First-principles data

r2SCAN run on CsNbO3 (R3m, no. 160) finished: effective mass of electrons = 1.66 mₑ
PBEsol run on Ga3PAsSb (Imm2, no. 44) (remark: doubtful: the gap is so narrow that the bands may be inverted) finished: effective mass of electrons = 0.03 mₑ
rMS-RPBEl run on CsKH4N2 (Pm, no. 6) finished: effective mass of electrons = 0.47 mₑ
r2SCAN run on Cd4Zn3Se7 (R3m, no. 160) finished: effective mass of electrons = 0.10 mₑ
HSEsol run on In2Ga3Sb2As3 (Imm2, no. 44) finished: effective mass of electrons = 0.03 mₑ
PBEsol run on La4Se3SCl4 (Pm, no. 6) finished: effective mass of electrons = 0.65 mₑ
PBEsol run on Rb2NaInI4 (P2/m) finished: effective mass of electrons = 0.49 mₑ
rVV10 run on W4Se5STe2 (P1, no. 1) (remark: doubtful: it relaxed to a cell whose proportions differ from the given one's by over 8%) finished: effective mass of electrons = 0.53 mₑ